Calculated properties

In₂GaAlSb₄ [P3m1] by MS2 (remark: doubtful: it includes the strain energy of another functional's geometry) → formation energy per atom -0.09 eV/atom
RuCuAl4 [P4/mmm] by r2SCAN (remark: doubtful: it includes the strain energy of another functional's geometry) → formation energy per atom -0.32 eV/atom
SnReS3Te [P3m1] by MACE-MPA-0 (machine-learned potential) (remark: doubtful: it includes the strain energy of another functional's geometry) → formation energy per atom -0.10 eV/atom
Mg₂PbSnS₄ [Cmmm] by PET-OMAD-S (machine-learned potential) → formation energy per atom -0.87 eV/atom
Ba₂TiMoO₆ [P4/mmm] by r2SCAN (remark: doubtful: it includes the strain energy of another functional's geometry) → formation energy per atom -3.01 eV/atom
TiSi2O6 [C222] by PBE (remark: doubtful: it includes the strain energy of another functional's geometry) → formation energy per atom -2.79 eV/atom
Co₄GeSi₃ [P2₁] by AM05 (remark: doubtful: it includes the strain energy of another functional's geometry) → formation energy per atom -0.61 eV/atom
Ti2NbVSi4 [Pmmm] by LDA (remark: doubtful: it includes the strain energy of another functional's geometry) → formation energy per atom -0.49 eV/atom
Ga₂AlN₂Sb [P3m1] by PBEsol → formation energy per atom -0.54 eV/atom
MgSnO₂ [P4mm] by LDA (remark: doubtful: it includes the strain energy of another functional's geometry) → formation energy per atom -1.99 eV/atom
Co₃Fe [P3̄m1] by PBE → formation energy per atom 0.05 eV/atom
NaLaBiI [P4/mmm] by rev-vdW-DF2 (remark: doubtful: it includes the strain energy of another functional's geometry) → formation energy per atom -1.17 eV/atom